| Formula | Symmetry | Theory | E_form [eV per atom] |
|---|---|---|---|
| trigonal Ga3InAs4 | No. 156 | PET-MAD-S 1.6 (machine-learned potential) | -0.4 |